We ran DD-PBE0 + transition-state theory with r²SCAN prefactors on interstitial H in amorphous In-Ga oxide (In:Ga = 1:1) (180-atom sample no. 5) (remark: a learned potential made the glass; the activation energy is too high, to judge by measurements) and found that its log10 of the defect's diffusivity in cm²/s (charge +1, at 100 °C) is -18.4, its log10 of the defect's diffusivity in cm²/s (charge +1, at 200 °C) is -14.7, its log10 of the defect's diffusivity in cm²/s (charge +1, at 300 °C) is -12.2 and its log10 of the defect's diffusivity in cm²/s (charge +1, at 400 °C) is -10.5. We ran harmonic transition-state theory on rev-vdW-DF2 on the reaction SiH2I2* → SiHI2* + H* on Si-terminated CoSi2(111) precovered with 2.7 Me-amd per nm² (1.49 nm² cell, Me-amd: N,N'-dimethylacetamidinate) (remark: this method missed its lab check on clean surfaces' barriers; the layer rearranges into a lower form than its reference; the layer rearranges into a higher form than its reference, and a lower one may exist; the layer has a lower arrangement that the search missed; the barrier may be too low, as DFT didn't follow the whole path) and found that its log10 of the backward rate constant in s⁻¹ (300 °C, per site at unit coverages) is 3.1. We ran HSE06-D3(BJ)//r²SCAN+rVV10 on the etch step *Zn + *OH + HF(g) + NH3(g) → *Zn-F + H2O(g) + NH3(g) (HF turning OH into H2O, with NH3 as the proton's relay) on hydroxylated wurtzite ZnO(0001) with 5.6 bridging OH per nm² (periodic slab with a lateral area of 1.08 nm²) (remark: not checked against measurements; a higher saddle may lie on the way; a lower path may exist; the polar slab has an unscreened field; the saddle covers only a later part of the step; the saddle covers only part of the step) and found that its reverse barrier (from the adsorbed products) is 0.31 eV. We ran DD-r²SCAN on a pair made of zirconium substituting for hafnium and a copper interstitial defect (Zr_Hf–Cu_i) in monoclinic hafnium dioxide (#14) (ground-state configuration in each charge state) (remark: the supercell may bias an open shell's anisotropy; not checked against measurements) and found that its slope of the formation energy with tensile biaxial strain in the (001) plane (charge +2, Fermi level at the valence band top) is -124 meV/% and its slope of the formation energy with tensile strain under uniaxial stress along [100] (charge +2, Fermi level at the valence band top) is -29 meV/%. When F⁻-mediated splitting of TaO(OH)2-OTaO(OH)2 (Ta2O5 model cluster) at its Ta–O bond under aqueous conditions (explicit solvation by 2 further H2O, 1 mol dm⁻³ etchant, mechanism in which the metal first coordinates the new ligand) is calculated with ωB97M-V/SMD//B3LYP-D4 (remark: this method missed its lab check; includes the metal's uptake of water; the metal may hold too few waters; forms with a further bridge, which can be much lower, were left out), the Gibbs energy of the reactant complex relative to the separated reactants (25 °C) is -52.5 kJ/mol, the Gibbs energy of the first transition state relative to the separated reactants (Ta-F forms, 25 °C) is -41.2 kJ/mol, the Gibbs energy of the intermediate relative to the separated reactants (with the bond whole and a new group other than water on the metal, 25 °C) is -96.1 kJ/mol and the Gibbs energy of the product complex relative to the separated reactants (25 °C) is -52.8 kJ/mol. When an isolated [111] wire in vacuum, 0.45 nm in diameter, of OsAl (#221) (periodic Al3Os3 cell of 6 atoms, current parallel to the wire, at 300 K) is calculated with r2SCAN (remark: not checked against measurements; another spin state competes), the ballistic conductance is 4.00 G₀, the ballistic conductance per cross-sectional area is 1.99 ×10¹⁵ S/m², the ratio to the bulk's ballistic conductance per area is 1.44 and the ratio to the bulk's conductivity (at the same constant relaxation time) is 1.40. When one impact of a neutral 75 eV Ar atom on bare W(110) surface (incidence: normal, impact parameters: 0.87 Å (first-layer W) and 0.84 Å (W, 2.1 Å deep), slab temperature: 0 K, depth origin: topmost host atom, positive downward) is calculated with r²SCAN molecular dynamics (remark: one trajectory, not a mean), the depth of the projectile (at 19.4 fs) is -0.84 Å, the depth of the projectile (at 23.3 fs) is -0.59 Å, the depth of the projectile (at 36.4 fs) is -0.61 Å, the depth of the projectile (at 49.6 fs) is -1.71 Å, the depth of the projectile (at 61.5 fs) is -2.88 Å and the depth of the projectile (at 73.3 fs) is -4.05 Å. We ran HSE06 on •C(C)_3 defect near the interface of SiO2 on diamond(111) (0.9 Å into the diamond from interface 1) (remark: one site in one model; this method failed its lab check on Si and SiC) and found that its transition level above valence band of diamond (0/-1) is 3.19 eV, its transition level below conduction band of diamond (0/-1) is 2.11 eV, its transition level above valence band of amorphous SiO2 (0/-1) is 6.84 eV and its transition level below conduction band of amorphous SiO2 (0/-1) is 0.63 eV. When dissolved Pd in RuSi (Pm-3m) (rich limits set by the pure elements or spontaneous vacancies, ignoring other compounds) is calculated with PBEsol on r²SCAN geometries (remark: the same calculation in r2SCAN missed its lab check; may not be converged with the cell's size; this route is in doubt), the equilibrium activation energy of diffusion by Ru vacancies, from its most stable site (Ru-rich) is 5.05 eV, the equilibrium activation energy of diffusion by Si vacancies, from its most stable site (Ru-rich) is 3.42 eV, the equilibrium activation energy of diffusion by Ru vacancies, from its most stable site (Si-rich) is 4.13 eV and the equilibrium activation energy of diffusion by Si vacancies, from its most stable site (Si-rich) is 6.18 eV. We ran harmonic transition-state theory on rev-vdW-DF2 on hydrogen transfer to the surface (W(CH3)6* → W(CH2)(CH3)5* + H*) on tetragonal WSi2(112) with Si termination and an initial Si adatom density of 14.5 nm⁻² (simulation cell of 1.24 nm² in the surface plane) (remark: this method missed its lab check on clean surfaces' barriers; an adsorbed state may be short-lived; the search may have missed a lower arrangement of the layer; a lower path, on which other bonds change too, may exist; the barrier may be too low, as DFT didn't follow the whole path; may be too fast, as any rise to the separated fragments isn't counted) and found that its log10 of the forward rate constant in s⁻¹ (200 °C) is -5.8, its log10 of the forward rate constant in s⁻¹ (300 °C) is -2.3 and its log10 of the forward rate constant in s⁻¹ (400 °C) is 0.1. When a nitrogen interstitial defect (N_i) in 4H-silicon carbide (4H polytype, -1 charge state, free-carrier scattering neglected, directionally averaged) is calculated with r²SCAN + T-matrix and Boltzmann transport (remark: this method missed its lab check on dopants that give free carriers; the defect's scattering is probably a little low), the lattice thermal conductivity at 300 K (1e17 defects/cm³) is 427 W/(m K), the lattice thermal conductivity at 300 K (1e18 defects/cm³) is 414 W/(m K), the lattice thermal conductivity at 300 K (1e19 defects/cm³) is 342 W/(m K) and the lattice thermal conductivity at 300 K (1e20 defects/cm³) is 189 W/(m K). We ran harmonic transition-state theory on r²SCAN+rVV10//rev-vdW-DF2 on the reaction TiF4* → TiF3* + F* on Si/Ti-terminated C54-TiSi2(131) (axes a < b < c) (remark: the same calculation in rev-vdW-DF2 missed its lab check on barriers; the barrier may be too low, as DFT didn't follow the whole path) and found that its log10 of the forward rate constant in s⁻¹ (200 °C) is 9.1, its log10 of the forward rate constant in s⁻¹ (300 °C) is 9.8, its log10 of the forward rate constant in s⁻¹ (400 °C) is 10.2, its log10 of the backward rate constant in s⁻¹ (300 °C, per site at unit coverages) is 2.0 and its log10 of the reaction probability per collision from the gas (300 °C) is 0.0. When chlorine interstitial at an edge dislocation with Burgers vector b = 1/2⟨110⟩ in elemental silver (#225) (b = 1/2⟨110⟩, ξ ∥ ⟨112⟩, (111) glide plane, defect repeated periodically every 9.9 Å along the line) is calculated with RPBE on PBEsol geometries (remark: the same calculation in r2SCAN missed its lab check), the binding energy to the dislocation (positive if they attract) is 1.34 eV. We ran HISS on V_O + H near the interface of a-HfO2 on a-InGaZnO4 (2.0 Å into the a-InGaZnO4 from interface 2) (remark: one site in one model; shallow levels aren't counted; the passivant doesn't stay bonded at the defect; includes a wider rearrangement of the stack; its depth differs with its charge) and found that its stable charge with the Fermi level at the VBM of amorphous InGaZnO4 is 3 e and its stable charge with the Fermi level at the CBM of amorphous InGaZnO4 is 1 e. When the etch step (*N)2(*NH)SiF + H2O(g) → (*N)(*NH)SiF(OH) + *NH (H2O breaking the Si-N back bond (to *N)) on F/NH-terminated β-Si3N4(0001) (6.0 F/nm², 6.0 NH/nm²) (periodic slab with a lateral area of 1.50 nm²) is calculated with HSE06-D3(BJ)//r²SCAN+rVV10 (remark: not checked against measurements), the adsorption energy before reaction (negative if bound) is -0.39 eV, the reaction energy (from the separated reactants to the product) is 0.78 eV and the reaction energy (from the separated reactants to the product, at the best site found) is 0.16 eV. We ran r2SCAN on molybdenum interstitial in amorphous Ta3N5 (q = 0, cell-to-cell mean) (remark: not checked against measurements; a learned potential made the glass; charge or spin leaves the guest in some cells; a saddle is unconfirmed) and found that its barrier to migrate 10 Å from its lowest site is 3.60 eV. When the band of the umbrella of CH3 bonded to C (mixed with the wag of CH2 bonded to C and N; one mode per cell) at the reacting site after the step O-H* + (O)2Hf(NEtMe)2* → (O)3Hf(NEtMe)* + HNEtMe (earlier: Hf(NEtMe)4 binds at O-H and loses NEtMe as HNEtMe, then the grafted group loses NEtMe as HNEtMe to another O-H) on a-SiO2 with 4.1 surface OH sites per nm² (lateral cell size 1.5 nm²) is calculated with r²SCAN+rVV10 (remark: not checked against measurements; one small patch, and a learned potential made the glass; the product may have lower forms), the infrared intensity (per cell, field normal to the surface) is 7.9 km/mol. We ran r²SCAN+rVV10//rev-vdW-DF2 on SiBrI2* → SiBrI* + I* on the Mo/Si-terminated (110) surface of tetragonal MoSi2 (remark: the same calculation in rev-vdW-DF2 missed its lab check; further bonds break past the saddle) and found that its activation barrier from the adsorbed reactant is 0.14 eV. When cleavage of Ge-O in GeH(SiH3)2-OH by OH⁻ in water, GeH(SiH3)2-OH being a cluster model of SiGe (associative pathway, 3 additional explicit waters, etchant concentration 1 mol/L) is calculated with r²SCAN-D4/SMD//B3LYP-D4 (remark: this method missed its lab check; the change with temperature is unreliable), the log10 of the Eyring rate per bond in s⁻¹ (80 °C, 1 mol/L of etchant) is 6.5. When the reaction BH3(g) → BH2* + H* (dissociative adsorption) at the two atoms of one dimer (bare C and bare C) on diamond(001) (2×1), H-covered apart from the site (1.01 nm² slab cell) is calculated with rev-vdW-DF2//r²SCAN+rVV10 (remark: not checked against measurements), the adsorption energy before reaction (negative if bound) is -0.09 eV and the reaction energy (from the separated reactants to the product) is -3.58 eV. When an adsorbed Cr monomer at a type-B step (triangular microfacet) on Pt(111) is calculated with PBEsol (remark: the same calculation in r2SCAN+rVV10 missed its lab check on metal adatoms), the adsorption energy at the step's foot, from the free atom (negative if bound) is -4.593 eV. When a surface O atom (bonded to H and 2 La; accepting an H bond from O; 0.2 Å above the adsorbate-free surface's top heavy atom) beside the adsorbed product of the step O-Ta(NMe2)4* + H2O → O-Ta(NMe2)3(OH)* + HNMe2 (earlier: Ta(NMe2)5 binds at O-H and loses NMe2 as HNMe2) on hydroxylated hexagonal La2O3(0001), with 10.0 OH per nm² (coverage 0.83 per nm²) is calculated with r²SCAN on r²SCAN+rVV10 geometries (remark: one of several forms of this termination; the surface is metastable, as it has a lower form; the product may have lower forms), the Bader charge of O (ground state) is -1.37 e. We ran r²SCAN+rVV10 on rescaled PBEsol geometries on the step running along the [1-12] direction on the (110) facet of metallic rhodium (#225) (1 ML high, unreconstructed) (remark: not checked against measurements; run without spin, though a magnetic state lies lower; not converged with the slab's thickness or the k-mesh; not resolved from the numerical error) and found that its step-step repulsion coefficient A (in an energy per length of A/w² for terraces of width w) is 168 meV Å. When a pair made of a gallium antisite on the arsenic site and sulfur substituting for arsenic (GaAs–SAs) in gallium(III) arsenide (charge +1, Cs symmetry, atom: the defect's S, with 4 Ga as neighbours) is calculated with r2SCAN (remark: the ground state's spin is unsure), the single-atom (Einstein) wavenumber (stiffest axis, with all other atoms held) is 245 cm-1, the single-atom (Einstein) wavenumber (middle axis, with all other atoms held) is 238 cm-1, the single-atom (Einstein) wavenumber (softest axis, with all other atoms held) is 230 cm-1 and the single-atom (Einstein) wavenumber (stiffest axis, with all other atoms held, 64-site cell, one k-point) is 254 cm-1. We ran PBEsol (partly with r²SCAN force constants) + T-matrix and Boltzmann transport on carbon substituting for aluminum (CAl) in corundum (aluminium oxide) (net charge -1 per defect, number density 1 x 10^20/cm^3, scattering by free charge carriers excluded) (remark: the same calculation in r2SCAN missed its lab check on dopants that give free carriers; the defect's scattering is probably a little low) and found that its mean phonon-defect scattering rate from the force-constant change alone (2 THz) is 0.98 ns⁻¹, its mean phonon-defect scattering rate from the force-constant change alone (3 THz) is 5.9 ns⁻¹, its mean phonon-defect scattering rate from the force-constant change alone (4 THz) is 30 ns⁻¹, its mean phonon-defect scattering rate from the force-constant change alone (6 THz) is 210 ns⁻¹, its mean phonon-defect scattering rate from the force-constant change alone (8 THz) is 160 ns⁻¹ and its mean phonon-defect scattering rate from the force-constant change alone (12 THz) is 190 ns⁻¹. When the reaction Ru(CH2CHCH2)2* + O* → Ru(CH2CHCH2)(CH2CHCH)* + OH* on Ru(0001) is calculated with harmonic transition-state theory on r²SCAN+rVV10//rev-vdW-DF2 (remark: the same calculation in rev-vdW-DF2 missed its lab check on barriers; a lower path, on which other bonds change too, may exist; the barrier may be far too high, as the path may not begin at the reactant's lowest pose), the log10 of the forward rate constant in s⁻¹ (200 °C, per site at unit coverages) is -4.9, the log10 of the forward rate constant in s⁻¹ (300 °C, per site at unit coverages) is -1.7, the log10 of the forward rate constant in s⁻¹ (400 °C, per site at unit coverages) is 0.5 and the log10 of the backward rate constant in s⁻¹ (300 °C, per site at unit coverages) is -0.3. When the gas-phase abstraction reaction of F atoms with SiHCl3 to give SiCl3 and HF is calculated with PBE0-D3(BJ) on a saddle from the learned potential OrbMol-v2 (remark: not checked against measurements; DFT didn't confirm this saddle), the transition-state electronic energy relative to the separated reactants (doublet path) is -3.8 kJ/mol. When a-GaZnO (Ga:Zn = 2:1) (pristine structure) is calculated with HSE06 on r²SCAN geometries (remark: such values missed their lab check; a learned potential made the glass), the mean size of the quadrupole coupling C_Q of ¹⁷O (mean over 8 quenched samples) is 4.92 MHz, the mean size of the quadrupole coupling C_Q of ¹⁷O (lowest of 8 quenched samples) is 4.78 MHz, the mean size of the quadrupole coupling C_Q of ¹⁷O (highest of 8 quenched samples) is 5.05 MHz, the scatter (1σ) of the mean size of the quadrupole coupling C_Q of ¹⁷O (over 8 quenched samples) is 0.09 MHz, the mean size of the quadrupole coupling C_Q of ⁶⁷Zn (mean over 8 quenched samples) is 24.1 MHz and the mean size of the quadrupole coupling C_Q of ⁶⁷Zn (lowest of 8 quenched samples) is 20.1 MHz. We ran HISS on the Si vacancy near the interface of a SiO2 layer on 4H-SiC(1-100) (1.0 Å from interface 1 inside the 4H-SiC, coordinated by 3 C and 1 O) (remark: one site in one model; one charge is only metastable; the defect moves or rebonds away from this site; includes a wider rearrangement of the stack; its rebonding leaves an atom further out short of a bond; the same calculation in HSE06 missed its lab check) and found that its transition level above valence band of 4H-SiC (-1/-4) is 4.05 eV. We ran r2SCAN on Ge-doped BAs (F-43m, 5.7×10²⁰ cm⁻³, 1.56% of As sites substituted) (neutral dopants in a periodic supercell, undoped r2SCAN lattice parameters, without SOC) (remark: the same calculation in HSE06 missed its lab check) and found that its optical effective mass of the holes is 0.335 m_e and its unscreened plasma energy is 1.53 eV. When a Ga atom (with a share of the trapped electrons; neighbours O at 1.87, 1.96 and 1.98 Å; nearest metal Ga at 2.68 Å; 1.61 Å from the defect) at an O vacancy (charge 0; the missing O was bonded to 3 Ga; nearest metals Ga at 1.6 Å, Ga at 1.8 Å, Ga at 2.1 Å, Ga at 3.1 Å and Ga at 3.3 Å) in a-Ga2O3 is calculated with LAK ΔSCF on r²SCAN geometries (remark: not checked against measurements; a learned potential made the glass), the core-level Ga 2p binding-energy shift (relative to its element's mean in the defect-free film) is -0.87 eV. When iron substituting for hafnium (FeHf) in hafnon (hafnium orthosilicate) (spin-polarized, total moment 7 μB at charge state +1 and 6 μB at charge state 0, not the lowest-energy structure but a metastable one at charge state +1) is calculated with HSE06 (remark: the spin is unsure; from an extrapolated curve; such values missed their lab check), the relaxation energy (charge +1, from the geometry of charge 0) is 0.93 eV and the Huang Rhys factor (charge +1, from the geometry of charge 0) is 26.